one Y atom on a free-standing trigonal-prismatic (1H) MoS2 monolayer missing one S atom from its upper face, adsorption from the upper side, relaxed by r²SCAN+rVV10 -> Bader charge on the Y atom 1.62 e, m_Hirshfeld(Y) 0.19 μ_B, total magnetic moment 1 μ_B, distance of closest approach between Y and Mo atoms 2.91 Å, distance of closest approach between Y and S atoms 2.91 Å
fluorinated β-Ga2O3(010) with 11.6 F/nm², reaction Ga(hfac)* + F* + Hhfac(g) → Ga(hfac)2* + HF(g) at a top Ga atom (originally bonded to 3 F and 2 O), periodic surface cell, 1.37 nm² in area by RPBE//r²SCAN+rVV10 (remark: not checked against measurements; a state may be metastable; the surface is metastable, as it has a lower form) -> reaction energy of ligand uptake 2.07 eV